First-principles data

Q: What does WC give for the (111) surface of Nb3Sn (Pm-3m) (7.2 Å film) (remark: doubtful: the k-mesh, or the interpolation on it, may be too coarse)?
A: The N(E) within ~0.2 eV of E$_{F}$ is 1.289 states/eV per atom.

Task: estimate the GGA-PBE result for the (001) surface of AgAl3 (C2/m) (14.4 Å film).
Answer: N(E) within ~0.2 eV of E$_{F}$ 0.344 states/eV per atom

Q: What does GGA-PBE give for a (010)-oriented surface of C$_{3}$MoSi$_{2}$ (Imm2, no. 44) (19.3 Å thick film)?
A: The N(E) within ~0.2 eV of E$_{F}$ is 0.388 states/eV per atom.

Task: estimate the GGA-PBEsol result for the (10-10) surface of NiFe (R-3m) (5.7 Å film).
Answer: N(E) within ~0.2 eV of E$_{F}$ 1.123 states/eV per atom, spin polarization near E$_{F}$ -70.71 % and maximum local spin moment 2.814 μB

Q: What does r²SCAN give for W2Ag (Fmmm)?
A: The N(E) within ~0.2 eV of E$_{F}$ is 0.657 states/eV per atom and the mean carrier speed at the Fermi energy is 5.355 10⁵ m/s.

Task: estimate the DFT-LDA result for a (001)-oriented surface of rocksalt CHf (Fm-3m, no. 225) (4.7 Å thick film).
Answer: N(E) within ~0.2 eV of E$_{F}$ 0.134 states/eV per atom

Task: estimate the DFT-LDA result for a 2D form of MoTe$_{2}$ (P2$_{1}$/m, no. 11) (layer count 1) (remark: doubtful).
Answer: N(E) within ~0.2 eV of E$_{F}$ 0.254 states/eV per atom

Task: estimate the GGA-PBEsol result for a (10-10)-oriented surface of C14 Os$_{2}$Y (13.6 Å thick film).
Answer: N(E) within ~0.2 eV of E$_{F}$ 1.179 states/eV per atom